At the r2SCAN+SOC level, Au₄Zn₃In (space group P4/mmm) shows an electronic DOS in a window of about ±0.4 eV centered on the Fermi energy of 0.231 states/eV per atom. According to r2SCAN, MgGd₃AlS₇ (space group P6₃) has a calculated maximum bandgap in the neighbourhood of the Fermi energy of 2.522 eV and a calculated HOMO-LUMO gap of 2.522 eV. According to PBEsol, the (111) surface plane of neptunium dihydride (space group Fm3̄m) (t_film = 11.8 Å) (remark: not the ground state) has a WF of 3.30 eV. According to HSE03, the (010) surface plane of Ag₃MnF₇ (space group Cm) (t_film = 10.6 Å) (remark: doubtful: this k-mesh is coarse for a metal) has a VBM depth below vacuum of 6.84 eV. At the HSE06 level, Na₃FeSiCO₇ (space group P2₁/m) (remark: not the ground state) shows a calculated band gap of 3.67 eV. At the r2SCAN level, Ni substituting for Cu (5-fold site) in Sr2AgCu3P4 (space group C222) (1 in 9) shows a lattice parameter along the a axis of 5.950 Å, a lattice parameter b of 5.993 Å, a lattice constant c of 9.826 Å, a ⟨d⟩ from the doped site to its 5 NNs of 2.288 Å and a volume change per atom of -0.670 %. At the r2SCAN level, the (100) surface plane of IrCuZnGa (space group I4̄m2) (t_film = 3.8 Å) shows a mean nearest-neighbour (NN) spacing of 2.475 Å, a film thickness measured between the outermost atomic centers of 2.566 Å and a shortest interatomic distance of 2.446 Å. At the PBE0 level, ordered Hf₀.₅Zr₀.₅S₁.₅Te₀.₅ (space group P2/m) shows a calculated maximum bandgap in the neighbourhood of the Fermi energy of 0.653 eV and a calculated HOMO-LUMO gap of 0.653 eV. At the AM05 level, Ca₅H₅BrCl₉ (space group P1) (distant dopant pair) shows a calculated maximum bandgap in the neighbourhood of the Fermi energy of 5.535 eV and a calculated HOMO-LUMO gap of 5.535 eV. According to HSE06+D3(BJ), Bi_{S} (site 4 of 4) in 6R-tantalum disulfide (space group R3m) (1/16 substitution) has an electronic DOS in a window of about ±0.4 eV centered on the Fermi energy of 0.343 states/eV per atom. At the HSE06 level, vanadium at the Ti position in gamma-titanium aluminide (1/16 substitution) shows an electronic DOS in a window of about ±0.4 eV centered on the Fermi energy of 0.567 states/eV per atom. According to HSE06, a neutral O interstitial in Ti3VO8 (space group Immm) (36-atom cell) has an electronic DOS in a window of about ±0.4 eV centered on the Fermi energy of 0.000 states/eV per atom, a total magnetic moment per cell of 1 μ_B and a highest spin magnetic moment among all atomic sites of 0.829 μ_B. At the PBEsol level, neutral Y_{Ga} in SrYGa (space group P4/nmm) (24 atoms per supercell) shows an electronic DOS in a window of about ±0.4 eV centered on the Fermi energy of 0.878 states/eV per atom. At the DD-r2SCANH level, K₃CuC₄N₄ (space group R3c) shows a calculated maximum bandgap in the neighbourhood of the Fermi energy of 7.888 eV and a calculated HOMO-LUMO gap of 7.888 eV. At the PBEsol level, the (100) surface plane of Co₅Ag₃ (space group Imm2) (t_film = 3.9 Å) shows a net spin moment of 1.13 μ_B/atom. At the HSE06+D3(BJ) level, HfNbSeTe3 (space group Pm) shows an electronic DOS in a window of about ±0.4 eV centered on the Fermi energy of 0.400 states/eV per atom.